[r2SCAN+rVV10] La4N2Te2Se [C2/m, #12], at 300 K: heat-carrier mean free path (median) = 16 nm, median vg (heat carriers) = 1.9 km/s, median phonon scattering time for heat-carrying modes = 9.6 ps
[r2SCAN meta-GGA] CaCu(SeO3)2 [C2/c], at 600 K: heat-carrier mean free path (median) = 5.6 nm, median vg (heat carriers) = 2.3 km/s, median phonon scattering time for heat-carrying modes = 2.5 ps
[r2SCAN+rVV10] δ-gallium selenide, at 600 K: heat-carrier mean free path (median) = 58 nm, median vg (heat carriers) = 2.1 km/s, median phonon scattering time for heat-carrying modes = 22 ps
[r2SCAN meta-GGA] Ca7CuPt2O12 (calcium copper platinum oxide) [C2, #5], at 300 K: heat-carrier mean free path (median) = 22 nm, median vg (heat carriers) = 3.1 km/s, median phonon scattering time for heat-carrying modes = 5.5 ps